{"compound": "a-InGaZnO4 (cooling rate 3 K/ps)", "system": "O atom (bonded to 2 In, 1 Ga and 1 Zn; 2.66 Å from the defect) at interstitial H (charge -1; as H on metal; nearest metals Ga at 1.6 Å, Zn at 1.8 Å, Zn at 2.5 Å, Ga at 2.6 Å and Zn at 2.7 Å)", "method": "LAK on r2SCAN geometries", "remark": "such values missed their lab check; a learned potential made the glass; usually not the lowest form at this charge; the sign means little, as η is near 1", "¹⁷O NMR quadrupolar coupling parameter C_Q [MHz]": -1.28}
{"compound": "amorphous indium gallium zinc oxide with an atomic ratio of In:Ga:Zn = 1:1:2", "system": "O atom (bonded to 2 Ga and 1 Zn; 3.48 Å from the defect) at an O vacancy holding two H (charge 0; as two H on metals; the missing O was bonded to 3 In and 1 Zn; nearest metals In at 2.1 Å, Zn at 2.3 Å, In at 2.5 Å, In at 2.6 Å and Zn at 3.4 Å)", "method": "LAK on r2SCAN geometries", "remark": "such values missed their lab check; a learned potential made the glass; includes a lasting rearrangement of the glass", "¹⁷O NMR quadrupolar coupling parameter C_Q [MHz]": 4.84}
{"compound": "Ga-Zn-O in the amorphous phase (Ga:Zn at. ratio 1:1)", "system": "O atom (bonded to 1 Ga and 3 Zn; 3.88 Å from the defect) at interstitial H (charge -1; as H on metal; nearest metals Zn at 1.6 Å, Zn at 1.9 Å, Ga at 2.2 Å, Ga at 3.0 Å and Ga at 3.1 Å)", "method": "LAK on r2SCAN geometries", "remark": "such values missed their lab check; a learned potential made the glass; usually not the lowest form at this charge", "¹⁷O NMR quadrupolar coupling parameter C_Q [MHz]": -3.24}
{"compound": "amorphous indium gallium zinc oxide with an atomic ratio of In:Ga:Zn = 1:1:4", "system": "O atom (bonded to 1 In and 2 Zn at 1.97 to 2.05 Å), quenched sample no. 1, free of defects", "method": "r2SCAN", "remark": "such values missed their lab check; a learned potential made the glass", "¹⁷O NMR quadrupolar coupling parameter C_Q [MHz]": 6.10, "asymmetry parameter of the nuclear quadrupole interaction": 0.62}
{"compound": "amorphous indium gallium zinc oxide with an atomic ratio of In:Ga:Zn = 2:2:1", "system": "O atom (bonded to 2 In and 1 Ga; 3.69 Å from the defect) at interstitial H (charge +1; as a hydroxyl; nearest metals Ga at 2.3 Å, Ga at 2.5 Å, Zn at 2.6 Å, In at 2.7 Å and Zn at 3.2 Å)", "method": "r2SCAN", "remark": "such values missed their lab check; a learned potential made the glass", "¹⁷O NMR quadrupolar coupling parameter C_Q [MHz]": 2.84, "asymmetry parameter of the nuclear quadrupole interaction": 0.79}
{"compound": "amorphous indium gallium zinc oxide with an atomic ratio of In:Ga:Zn = 3:1:2", "system": "O atom (bonded to 3 In; to 4 In without the defect; 2.20 Å from the defect) at an O vacancy (charge 0; the missing O was bonded to 3 In and 1 Zn; nearest metals Zn at 1.6 Å, In at 1.9 Å, In at 2.5 Å, In at 2.9 Å and In at 3.1 Å)", "method": "LAK on r2SCAN geometries", "remark": "such values missed their lab check; a learned potential made the glass; it may ionize in a larger cell", "¹⁷O NMR quadrupolar coupling parameter C_Q [MHz]": 4.20}
{"compound": "In-Zn-O in the amorphous phase (In:Zn at. ratio 1:1)", "system": "O atom (bonded to 4 In at 2.11 to 2.18 Å), quenched sample no. 2, free of defects", "method": "r2SCAN with semicore states", "remark": "such values missed their lab check; a learned potential made the glass; the sign means little, as η is near 1", "¹⁷O NMR quadrupolar coupling parameter C_Q [MHz]": -1.39}
{"compound": "amorphous indium gallium zinc oxide with an atomic ratio of In:Ga:Zn = 1:4:1", "system": "O atom (bonded to 1 In and 2 Ga; 3.53 Å from the defect) at an O vacancy (charge 0; the missing O was bonded to 1 In and 2 Ga; nearest metals Ga at 1.3 Å, Ga at 1.7 Å, In at 2.5 Å, Ga at 3.1 Å and Ga at 3.4 Å)", "method": "HSE06 on r2SCAN geometries", "remark": "such values missed their lab check; a learned potential made the glass", "¹⁷O NMR quadrupolar coupling parameter C_Q [MHz]": 3.58}